formula  space group  functional  volumetric mass density [g cm⁻³]  mean nearest-neighbour distance [angstrom]  a-axis length [angstrom]  c [angstrom]  ⟨dNN⟩ (Cd site, 12-fold coordination) [angstrom]
MnCuCd₂  P4/mmm, No. 123  PBE  8.296  2.806  3.076  7.261  2.915